Calculated properties

Experimentally, BaTiO3 (Pm-3m) has a band gap of 3.41 eV (thermal gap from high-temperature equilibrium conductivity (above 600 C), conductivity minimum vs PO2). We ran WC on cubic barium titanium oxide (Pmmm prior to relaxation) and found that its theoretical smallest direct gap is 1.871 eV. We ran HSE06@PBE on GeH2 in P212121 and found that its theoretical smallest direct gap is 1.949 eV. When W3MoSe8 in Pmm2 (+3% uniaxial strain along [010], other dimensions held) is calculated with optB88-vdW, the theoretical smallest direct gap is 1.109 eV. When Y2InN3 in P-3m1 (at a pressure of 5 GPa) is calculated with GW (G0W0@LDA), the theoretical smallest direct gap is 2.916 eV. When RbNaBeF4 in P63 is calculated with HSE06@PBE, the theoretical smallest direct gap is 8.535 eV. When CsLiTa2O6 in Fm-3m is calculated with PBE, the theoretical smallest direct gap is 2.136 eV. We ran PBE0@PBE on InGa3PAs3 in Pm and found that its theoretical smallest direct gap is 1.628 eV. We ran vdW-DF-cx on Cs2PbGeI6 in Fm-3m (+1% biaxial strain in the (001) plane) and found that its theoretical smallest direct gap is 0.757 eV. When Cd2SSe in P3m1 (+2.25% (0001) biaxial strain) is calculated with GW (G0W0@PBE), the theoretical smallest direct gap is 1.531 eV. When GaAlAsSb in P3m1 (-1% (0001) biaxial strain) is calculated with mBJ, the theoretical smallest direct gap is 1.024 eV. When Al2CS in R3m is calculated with GW (G0W0@PBEsol), the theoretical smallest direct gap is 2.733 eV. When HfTiBr5Cl3 in P1 (+3% (001) biaxial strain) is calculated with HSEsol, the theoretical smallest direct gap is 2.835 eV.